Calculated properties

hexagonal ZrCuSn intermetallic in P-6m2, (11-20) facet, 6.6 Å slab
functional: PET-MAD-S 1.6 (machine-learned potential)
E_surf: 1.6 J/m2

orthorhombic NbWS3Te in Pmm2
functional: DFT-HSE06
remark: doubtful: it includes the strain energy of another functional's geometry
formation energy: -0.8 eV/atom

MgYAl4 intermetallic, thin (100)-oriented layer, thickness ≈ 9 Å, indexed as {11-20} in the underlying hexagonal cell
functional: BLYP
computed bandgap energy: 0.0 eV

triclinic Cu2C3S3 in P-1, Pt substitutional on Cu (PtCu) (site 3 of 3), substitution level 1/8
functional: SG4
remark: doubtful: it includes the strain energy of another functional's geometry
substitution energy: 0.7 eV

4H(b)-TaSe2, Na substitutional on Ta (NaTa) (site 2 of 2), dopant: Na, 25%
functional: HISS
average DOS within approximately ±0.4 eV of the Fermi level: 0.449 states/eV per atom

L10 NiPt in P4/mmm, Pd substituting for Ni, 1 in 16
functional: DFT-HSE06
remark: doubtful: the run may have ended in a false, metastable or unconverged electronic or spin state
average DOS within approximately ±0.4 eV of the Fermi level: 0.341 states/eV per atom
spin polarization P close to the Fermi level: -31.52 %
total spin magnetic moment of the cell: 24.9 μB
largest single-site spin moment (m_max): 1.444 μB

H2NiC2N4 in Pnnm
functional: PBEsol+SOC
computed energy gap between occupied and unoccupied states: 0.895 eV

monoclinic PtAg2 intermetallic in P2/m, (100) facet, 6.9 Å slab
functional: DFT-r2SCAN
E_surf: 1.1 J/m2

wolframite-type ScTaO4, Mo substitutional on Ta (MoTa), substitution level 1/4
functional: BEEF-vdW
remark: doubtful: it includes the strain energy of another functional's geometry
substitution energy: 3.9 eV

trigonal Hf2Ta2CN3 in P-3m1
functional: DFT-PBEsol
lowest optical phonon frequency at Γ (imaginary shown as negative): 84.50 cm^-1

tetragonal Ca5SbP2 in I4/mcm, neutral native Ca interstitial (Ca_{i}), calculated in a cell of 32 atoms
functional: r²SCAN+D3(BJ)
average DOS within approximately ±0.4 eV of the Fermi level: 0.224 states/eV per atom

potassium sodium zinc selenide KNaZnSe2, thin (001)-oriented layer, ~8 Å thick, indexed on the ordered crystal's axes
functional: rMS-RPBEl
computed bandgap energy: 2.5 eV

rhombohedral vanadium ruthenium germanide V2Ru3Ge2 (11-20) in R3m, 10.4 Å slab
functional: HISS
remark: doubtful
electron affinity χ: 4.3 eV

monoclinic Nb7B6S in C2, intermediate defect pair
functional: r²SCAN+SOC
remark: doubtful: it includes the strain energy of another functional's geometry
defect pairing energy (negative when pairing is favourable): 0.336 eV

Ir5Al in Cmmm, Fe substituting for Ir (site 1 of 3), 1 in 30
functional: DFT-r2SCAN
average DOS within approximately ±0.4 eV of the Fermi level: 0.828 states/eV per atom
spin polarization P close to the Fermi level: 2.39 %
total spin magnetic moment of the cell: 2.912 μB
largest single-site spin moment (m_max): 3.130 μB

B2 PdCu, Rh substitutional on Cu (RhCu), substitution level 1/16
functional: DFT-r2SCAN
remark: doubtful: the average over energy may be far from the value at the Fermi level itself, and can even change the other way
average DOS within approximately ±0.4 eV of the Fermi level: 0.899 states/eV per atom